First-principles data

Ge vacancy near the interface of HfO2/SiO2 on Si0.75Ge0.25(001) pseudomorphically strained to Si, interface 4, lower (001) surface of Si0.75Ge0.25 adjoining SiO2: site 4.5 Å within Si0.75Ge0.25, bonded to 1 Ge + 3 Si by HSE06 hybrid DFT (remark: one site in one model; one charge is only metastable; a nearby site is lower; a lower state of another sort isn't counted; not converged with the cell's size; this method missed its lab check) => vertical transition level relative to the valence band maximum of Si0.75Ge0.25, q = +2 → +1 -0.09 eV, Franck-Condon shift in the final state of the +2 → +1 charge transition 0.23 eV, mass-weighted structural difference between the equilibrium geometries in charge states +2 and +1 2.6 amu^½ Å
S on Si's site near the interface of pseudomorphic Si0.75Ge0.25 on Si(001), 2.1-Å depth into Si0.75Ge0.25 relative to interface 1, bonded to 4 Si atoms by HSE06 hybrid DFT (remark: one site in one model; this method missed its lab check) => vertical transition level relative to the valence band maximum of Si0.75Ge0.25, q = +2 → +1 0.32 eV, Franck-Condon shift in the final state of the +2 → +1 charge transition 0.07 eV, vertical transition level relative to the valence band maximum of Si0.75Ge0.25, q = +1 → +2 0.02 eV, Franck-Condon shift in the final state of the +1 → +2 charge transition 0.23 eV, mass-weighted structural difference between the equilibrium geometries in charge states +2 and +1 2.8 amu^½ Å